DFT results

Task: estimate the r²SCAN result for HfPd2Zn (I4/mmm, no. 139).
Answer: stiffness matrix element C11 196 GPa, stiffness matrix element C12 159 GPa, stiffness matrix element C13 141 GPa, stiffness matrix element C33 247 GPa, stiffness matrix element C44 75.5 GPa and stiffness matrix element C66 106 GPa

Q: What does r2SCAN+rVV10 give for Al2Ba2LaSb4 (C2/m, no. 12)?
A: The stiffness matrix element C46 is -2.7 GPa.

Task: estimate the r2SCAN+rVV10 result for Au2BiRb4Sb (Amm2, no. 38).
Answer: stiffness matrix element C11 23.6 GPa, stiffness matrix element C12 5.2 GPa, stiffness matrix element C13 18.5 GPa, stiffness matrix element C22 36.0 GPa, stiffness matrix element C23 11.8 GPa and stiffness matrix element C33 36.4 GPa

Q: What does r²SCAN give for Cu3F3MoO3 (R3, no. 146) (remark: elastically unstable)?
A: The stiffness matrix element C15 is 7.6 GPa.

Q: What does r²SCAN give for sodium bromate (NaBrO3) (P213, no. 198)?
A: The stiffness matrix element C11 is 62.5 GPa, the stiffness matrix element C12 is 17.7 GPa and the stiffness matrix element C44 is 16.7 GPa.
Experimentally, it has a C11 of 54.5 GPa (cubic, single crystal, 298 K), a C12 of 19.1 GPa (cubic, single crystal, 298 K) and a C44 of 15 GPa (cubic, single crystal, 298 K).

Task: estimate the r²SCAN result for ScAuZn (P-62m).
Answer: stiffness matrix element C11 159 GPa, stiffness matrix element C12 97.3 GPa, stiffness matrix element C13 92.9 GPa, stiffness matrix element C33 111 GPa and stiffness matrix element C44 48.4 GPa

Task: estimate the r2SCAN+rVV10 result for C8H18N3S3V (P21, no. 4).
Answer: stiffness matrix element C11 25.8 GPa, stiffness matrix element C12 1.0 GPa, stiffness matrix element C13 11.4 GPa, stiffness matrix element C22 25.1 GPa, stiffness matrix element C23 8.7 GPa and stiffness matrix element C33 26.6 GPa

Task: estimate the r²SCAN result for AgGaMg (P-62m, no. 189).
Answer: stiffness matrix element C11 141 GPa, stiffness matrix element C12 49.8 GPa, stiffness matrix element C13 47.7 GPa, stiffness matrix element C33 96.7 GPa and stiffness matrix element C44 25.1 GPa

Q: What does r²SCAN give for Ag4AlZn7 (Cm, no. 8)?
A: The stiffness matrix element C11 is 157 GPa, the stiffness matrix element C12 is 60.7 GPa, the stiffness matrix element C13 is 79.9 GPa, the stiffness matrix element C22 is 140 GPa, the stiffness matrix element C23 is 62.1 GPa and the stiffness matrix element C33 is 167 GPa.

Task: estimate the r2SCAN+rVV10 result for S2SbTe3Y6 (C2/m, no. 12).
Answer: stiffness matrix element C44 59.6 GPa, stiffness matrix element C55 59.7 GPa, stiffness matrix element C66 41.6 GPa, stiffness matrix element C15 -24.8 GPa, stiffness matrix element C25 25.5 GPa and stiffness matrix element C35 0.4 GPa

Q: What does r²SCAN give for AuIn5S8 (F-43m, no. 216)?
A: The stiffness matrix element C11 is 92.6 GPa, the stiffness matrix element C12 is 68.6 GPa and the stiffness matrix element C44 is 33.7 GPa.

Task: estimate the r2SCAN+U result for BiFe2MgO6 (R3, no. 146).
Answer: stiffness matrix element C11 283 GPa, stiffness matrix element C12 133 GPa, stiffness matrix element C13 102 GPa, stiffness matrix element C33 219 GPa, stiffness matrix element C44 69.8 GPa and stiffness matrix element C14 9.6 GPa